First-principles data

Crystal, Space group, System, Theory, Remark, Result
SnGe3O8, "C2/m, no. 12", -1% strain applied along the [100] axis, r2SCAN, -, longest Ge bond length in the first coordination shell 1.944 Å; avg. transverse strain ε_T 0.322 %
PtNiGe2, Pm, +2.4% biaxial strain in the (100) plane, r2SCAN, -, longest Ge bond length in the first coordination shell 3.002 Å; perpendicular strain ε_⊥ along the (100) normal -2.557 %
Sn2Ge5Se3Te4, Cm, +2% biaxial strain in the (100) plane, r2SCAN, -, longest Ge bond length in the first coordination shell 3.684 Å; perpendicular strain ε_⊥ along the (100) normal -0.131 %
GeSiC, "Ima2, no. 46", -, r2SCAN, -, longest Ge bond length in the first coordination shell 2.164 Å
Zr3Ni4Si3Ge, "Imm2, no. 44", under biaxial strain of -1% in the (001) plane, r2SCAN, -, longest Ge bond length in the first coordination shell 2.810 Å; perpendicular strain ε_⊥ along the (001) normal 0.700 %
PdCo2PtGe2, "Amm2, no. 38", pressurized to 1.5 GPa, PBEsol, -, longest Ge bond length in the first coordination shell 2.925 Å; volumetric strain -0.793 %
Ge6Se5Te, "C2/m, no. 12", -, r2SCAN, doubtful, longest Ge bond length in the first coordination shell 3.260 Å
Zr2Ti3Ge4, "P21/c, no. 14", under biaxial strain of +1.6% in the (001) plane, r2SCAN, -, longest Ge bond length in the first coordination shell 3.010 Å; perpendicular strain ε_⊥ along the (001) normal -0.801 %
Cs3AuGe4, "Pmmn, no. 59", under biaxial strain of +1.2% in the (001) plane, r2SCAN, -, longest Ge bond length in the first coordination shell 2.738 Å; perpendicular strain ε_⊥ along the (001) normal -0.297 %
SnGe2SiO8, "Cmmm, no. 65", -1.6% strain applied along the [010] axis, r2SCAN, -, longest Ge bond length in the first coordination shell 1.906 Å; avg. transverse strain ε_T 0.182 %
PdGeSe4, "P2/m, no. 10", under biaxial strain of +2% in the (100) plane, r²SCAN+D3(BJ), -, longest Ge bond length in the first coordination shell 2.578 Å; perpendicular strain ε_⊥ along the (100) normal -2.506 %
SnGeSSe3, "P21/m, no. 11", under biaxial strain of +3% in the (100) plane, HSE06+D3, -, longest Ge bond length in the first coordination shell 2.596 Å; perpendicular strain ε_⊥ along the (100) normal -2.445 %
Pt5NiGe3, "Amm2, no. 38", pressurized to 3 GPa, r2SCAN, -, longest Ge bond length in the first coordination shell 2.954 Å; volumetric strain -1.543 %
GeH3Cl, "Cmc21, no. 36", -, HSE06+D3, -, longest Ge bond length in the first coordination shell 1.515 Å
Sn3Ge3Cl16, P1, +3% uniaxial strain along [100], r²SCAN+rVV10, -, longest Ge bond length in the first coordination shell 2.499 Å; avg. transverse strain ε_T -0.531 %
Zr3Ni4Ge4, "Immm, no. 71", under biaxial strain of +1.2% in the (001) plane, r2SCAN, -, longest Ge bond length in the first coordination shell 2.889 Å; perpendicular strain ε_⊥ along the (001) normal -0.712 %
Ge5Si4C, "Imm2, no. 44", -, r2SCAN, -, longest Ge bond length in the first coordination shell 2.400 Å
wurtzstannite Cu2HgGeS4, -, pressurized to 8 GPa, HSE06, -, longest Ge bond length in the first coordination shell 2.192 Å; volumetric strain -8.660 %
Y3Ge7, "Cmmm, no. 65", under biaxial strain of +2.4% in the (001) plane, r2SCAN, -, longest Ge bond length in the first coordination shell 3.129 Å; perpendicular strain ε_⊥ along the (001) normal -2.081 %
Ge5SiC4, "Imm2, no. 44", -, r2SCAN, -, longest Ge bond length in the first coordination shell 2.463 Å
GeAsSe, "Pnna, no. 52", under biaxial strain of +1.5% in the (001) plane, r²SCAN+D3(BJ), -, longest Ge bond length in the first coordination shell 2.489 Å; perpendicular strain ε_⊥ along the (001) normal -1.573 %
BaEuAg2Cu2Ge4, "C222, no. 21", -, PBEsol, -, longest Ge bond length in the first coordination shell 2.579 Å
SnGe2SeTe2, Cm, +1.5% uniaxial strain along [010], r2SCAN, doubtful, longest Ge bond length in the first coordination shell 3.560 Å
Pd8AuGe2, "C2/m, no. 12", under biaxial strain of +1.5% in the (001) plane, r2SCAN, -, longest Ge bond length in the first coordination shell 2.723 Å; perpendicular strain ε_⊥ along the (001) normal -1.617 %